First-principles data

Nb adatom on free-standing 1H-MoSe2 monolayer with a Mo monovacancy by rev-vdW-DF2 on r²SCAN+rVV10 geometries (remark: the same calculation in r2SCAN+rVV10 missed its lab check) -> binding energy at the global-minimum site with respect to the free atom, positive if bound 13.53 eV, lowest-energy-site energy with respect to an adatom on the pristine monolayer -11.07 eV
Na adatom on a free-standing 1T-PtS2 monolayer containing a single top-layer S vacancy by HSE06+rVV10 on r²SCAN+rVV10 geometries (remark: the same calculation in r2SCAN+rVV10 missed its lab check) -> binding energy at the global-minimum site with respect to the free atom, positive if bound 2.69 eV, relative energy of the permeation transition state (reference: isolated atom) 0.73 eV, lowest-energy-site energy with respect to an adatom on the pristine monolayer -0.93 eV, saddle-point energy for permeation through the sheet, relative to an adatom on the pristine sheet 2.49 eV